Simulation summary

compound, space group, system, method, remark, result
Pd₅As, C2/m, "relaxed using the r2SCAN functional, a the shortest axis and c the longest", LAK + Boltzmann transport with a constant mean free path, the same calculation in r2SCAN missed its lab check, ordinary weak-field Hall coefficient at 295 K (negative if electron-like) (averaged over directions) -0.647 ×10⁻¹⁰ m³/C
Si₂N₂O, Cmc2₁, "substitutional germanium impurity at the silicon site, charge -1, spin 1/2, about C1 symmetry, nucleus: N with 2 Si at 1.70 Å and 1 Ge at 1.93 Å, 1.93 Å from the atom with the most spin", HSE06, this charge is never the stable one, principal ¹⁴N hyperfine value (smallest in size) 11.0 MHz; principal ¹⁴N hyperfine value (middle in size) 11.1 MHz; principal ¹⁴N hyperfine value (largest in size) 14.0 MHz; core-polarization part of the isotropic ¹⁴N hyperfine coupling -0.51 MHz
NiSi, Pnma, diffusion of interstitial nitrogen, r2SCAN, "not checked against measurements; one hop wasn't confirmed by a DFT saddle, so a barrier may be higher; reaching this path from the most stable site may cost more", migration barrier for diffusion along [100] (without zero-point energy) 0.91 eV; migration barrier for diffusion along [100] (with zero-point energy) 0.88 eV
Si, -, "tellurium–vacancy defect pair (Te_{Si}–Va_{Si}), overall spin moment 1 μB when the defect charge is -1, 0 μB when it is -2", HISS, it has rearranged away from the named sites; such values missed their lab check, "relaxation energy (charge -1, from the geometry of charge -2) 0.41 eV; relaxation energy (charge -2, from the geometry of charge -1) 0.26 eV"
a free-standing (10-10) film of 7 cation layers cut from wurtzite (P63mc) AlN, -, bare, r²SCAN on r²SCAN+rVV10 geometries, not checked against measurements, surface energy (mean of both faces) 2.45 J/m2; energy relative to the bulk wurtzite (P63mc) phase 336.4 meV per cation; magnitude of the difference between its faces' vacuum levels 0.00 eV
Al(CH₃)Cl₂* dissociation into AlCl₂* and CH₃* on Mo(110), -, -, harmonic transition-state theory on optB88-vdW//rev-vdW-DF2, "the same calculation in rev-vdW-DF2 missed its lab check on barriers; no saddle, as the path falls straight to the products; a reactant or product has no intact minimum; further bonds break past the saddle", "log10 of the backward rate constant in s⁻¹ (300 °C, per site at unit coverages) 8.1"
Be-doped polar orthorhombic HfO₂ (Pca2₁) with Be on 9.38% of cation sites and charge-compensating vacancies on 4.69% of O sites, -, "σ = 0, Hf₂₉Be₃O₆₁ SQS (one configuration), monodomain, direction 1 = longest axis, direction 3 = +P defined from the fluorite structure", LDA, not checked against measurements; the polar phase is strongly distorted; a more distorted form of the stress-free polar phase is lower, elastic constant C11 352 GPa; elastic constant C22 380 GPa; elastic constant C33 378 GPa; elastic constant C23 128 GPa; elastic constant C13 126 GPa; elastic constant C12 135 GPa
"interstitial O at a high-Σ asymmetric grain boundary in bcc W (Σ75, (3 -4 0)/(2 -11 10), 52.2°)", -, "number 3 of 117 candidate sites, most stable first, ranked by a machine-learned force field, solute areal density 0.66 nm⁻²", r2SCAN, not checked against measurements, segregation energy from its most stable site in bulk W (negative if bound) -3.35 eV
2H-stacked WS₂ (P63/mmc) in which phosphorus substitutes for 2.08% of the sulfur atoms (impurity density 7.7×10²⁰ cm⁻³), -, "layered bulk crystal, periodic neutral dopants, pristine r2SCAN+rVV10 cell, no SOC", r²SCAN on r²SCAN+rVV10 geometries, the same calculation in HSE06 missed its lab check, optical effective mass of the holes 0.828 m_e; unscreened plasma energy 1.13 eV
clean NiO(100), -, "recoil ejection of O from the surface, individual trajectory of oxygen recoiling perpendicularly outward from the very top of the slab, initial kinetic energy 7.579 eV, 5 O–Ni bonds to the surface, 0 K, 1.38 nm² cell", r²SCAN molecular dynamics, -, force pulling the O back (at 5.72 fs) 1.98 eV/Å; force pulling the O back (at 11.86 fs) 3.37 eV/Å; force pulling the O back (at 17.73 fs) 3.76 eV/Å; force pulling the O back (at 26.56 fs) 2.59 eV/Å; force pulling the O back (at 38.09 fs) 1.21 eV/Å; force pulling the O back (at 49.83 fs) 0.86 eV/Å
reaction Pt(MeCp)(CH3)3(g) + SiH2I2(g) → PtSi(s) + cyclo[C(CH2)CHCHCHCH](g) + 3/2 C2H4(g) + 2 H2(g) + 2 HI(g), -, -, rev-vdW-DF2, "this method missed its lab check, putting depositions too far uphill", electronic reaction energy 1.42 eV; reaction free energy with each gas at 1 bar (200 °C) -1.84 eV; reaction free energy with each gas at 1 bar (300 °C) -2.39 eV; reaction free energy with each gas at 1 bar (400 °C) -2.95 eV
porous organosilica glass (SiCOH) with Me/Si = 2/3 (simulation cell: Si₂₇C₁₈O₄₅H₅₄), -, "reaction Si-CH3 + HF → Si-F + CH4 of one molecule with one Si-CH3 bond, scission of one 1.84 Å bond chosen for its low-energy product, with 3 O and 1 C around the attacked silicon and 3 H and 1 Si around the leaving carbon, whose other bonds lie 109°, 111° and 113° from it", PBE0-D3(BJ) on r²SCAN+rVV10 geometries, the glass is a bond-switching model, "theoretical gap of the cell at Γ (before the molecule comes) 7.77 eV; theoretical gap of the cell at Γ (with the molecule beside it, before it reacts) 7.74 eV; theoretical gap of the cell at Γ (at the transition state) 7.70 eV; theoretical gap of the cell at Γ (in the product) 7.80 eV"
"fluorinated beta-Ga₂O₃(010), 11.6 F/nm²", -, "ligand transfer F* + AlCl(CH3)2 → Cl* + AlF(CH3)2, which hands Cl to a top Ga atom (originally bonded to 3 F and 2 O; already with 2 Cl in place of as many F), 1.37 nm² slab cell", HSE06-D3(BJ)//r²SCAN+rVV10, "not checked against measurements; other bonds change too; the ligand ends on another atom; the surface is metastable, as it has a lower form", reaction energy (from the separated reactants to the separated products) -0.60 eV; desorption energy of the gaseous product 1.10 eV
SiH₄ + bare rutile GeO₂(110) system, -, "coverage 0.93 per nm², reacted: split into SiH3 (on O) and H (on Ge), 1 Si-H bond opened", ωB97M-V//r²SCAN+rVV10, not checked against measurements; depends on the slab's thickness; other products may be lower, reactive adsorption energy from the gas (negative if exothermic) -2.02 eV
AlNi, Pm-3m, "boron interstitial defect, lowest-energy site, B coordinated by 2 Ni and 4 Al", r2SCAN, "rough, from a coarse k-mesh", relaxation volume 12.1 Å³
wurtzite AlN doped with 4.17% Cr on the cation sites, -, "zero stress, one Al₄₆Cr₂N₄₈ special quasirandom structure (SQS)", r2SCAN, -, longitudinal sound speed along c at open circuit 10.79 km/s
product complex for the gas-phase ligand-exchange reaction Al(CH₃)₂Cl + BH₃ → AlH(CH₃)Cl + BH₂CH₃, -, singlet spin state, ωB97X-D3(BJ), -, entropy at 298 K and 1 bar relative to the separated reactants -158.4 J/(mol K); Al-B distance (additional bond between the two reactants) 2.16 Å; Al-B Mayer bond order (additional bond between the two reactants) 0.37; Al-H distance (additional bond between the two reactants) 1.73 Å; Al-H Mayer bond order (additional bond between the two reactants) 0.45; total Hirshfeld charge on the first reactant's atoms 0.13 e
HF-induced splitting of Si(OSiH₃)(OH)₂-OSiH₃ (SiO₂ model cluster) at its Si–O bond under aqueous conditions, -, "6 extra explicit H2O, [etchant] = 1 M, associative pathway", ωB97M-V/C-PCM//B3LYP-D4, this method missed its lab check; the change with temperature is unreliable, "log10 of the Eyring rate per bond in s⁻¹ (80 °C, 1 mol/L of etchant) 0.9"
CH₃C adlayer on the Al-terminated γ-TiAl(110) surface, -, slab cell with a surface area of 1.37 nm², optB88-vdW//rev-vdW-DF2, not checked against measurements; the surface itself rearranges, "mean formation energy per adsorbate (8.8 per nm², against CH4(g) and H2(g)) 1.97 eV; mean formation energy per adsorbate (9.5 per nm², against CH4(g) and H2(g)) 2.06 eV"
atomic F adsorbed on Mo/Si-terminated tetragonal MoSi2(110), -, -, rev-vdW-DF2, -, zero-point energy change on adsorption 0.05 eV; net Bader charge on the adsorbate -0.65 e; work function change on adsorption (one adsorbate per 1.25 nm²) 0.33 eV; highest harmonic wavenumber of the adsorbate 504 cm-1
V₆Si₅, Ibam, -, r²SCAN+rVV10//rev-vdW-DF2, not checked against measurements, harmonic free energy of formation at 200 °C -0.565 eV/atom; harmonic free energy of formation at 300 °C -0.560 eV/atom; harmonic free energy of formation at 400 °C -0.555 eV/atom
amorphous form of InGaZnO₄, -, "O atom (neighbours Ga at 1.82 Å (which has 4 O), Zn at 2.04 Å (5 O), In at 2.10 Å (5 O)), defect-free, melt-quenched sample 5, broadened by 1 eV, energy scale aligned to the experimental peak of ZnO", r²SCAN with half a core hole, not checked against measurements; a learned potential made the glass, peak cross-section of the O K-edge absorption (1st of 4 peaks) 0.79 Mb; peak cross-section of the O K-edge absorption (2nd of 4 peaks) 1.09 Mb; peak cross-section of the O K-edge absorption (3rd of 4 peaks) 1.13 Mb; peak cross-section of the O K-edge absorption (4th of 4 peaks) 0.49 Mb
β-Si3N4, P63/m, "interstitial H next to interstitial O, net spin 1 μB at charge 0 and 0 μB at charge -1, in a metastable form at charge -1", r2SCAN, one charge is never the lowest (negative U), mass-weighted displacement ΔQ between the charge states (0/-1) 2.12 amu^½ Å; largest displacement of an atom between the charge states (0/-1) 0.29 Å
SiMe3(NHSiMe3) adsorbed on bare TiN(100), -, "coverage 0.86 per nm², intact", r²SCAN+rVV10, -, shortest bond from adsorbate H to surface Ti 2.36 Å; largest change in Si-N bond length on adsorption 0.021 Å